First-principles data

When CuPt-ordered InGaP2 in R3m is calculated with GFN1-xTB (tight binding), the bulk modulus is 71 GPa.